rock-salt TiN (Fm-3m) / DFT-r2SCAN / bulk elastic modulus 298 GPa [measured: bulk modulus 292 GPa]
Co (Fm-3m), (331) face / DFT-r2SCAN / surface energy γ 2.72 J/m² [measured: Co (Fm-3m): mean surface energy 2.282 J/m² (high temperature, near melting point)]
Ba3AlHO4 (I4/mcm) / DFT-HSE06 / theoretical band gap 5.10 eV
Li3Ti8B18 (P-6m2) / r²SCAN+rVV10 / area-weighted mean surface energy from the Wulff construction 1.09 J/m² / surface area fraction of the dominant form on the equilibrium crystal shape 77 % / equilibrium crystal shape (ECS) flatness 7.88 / elongation of the Wulff polyhedron 1 / sphericity of the Wulff shape 0.51 / energy of formation for a particle 5 nanometres in size -0.816 eV atom⁻¹